PBEsol gives InGaAsP in Cc an InGaP2–InGaAs2 mixing energy (I-42d endmembers as reference) of 2.947 meV per atom.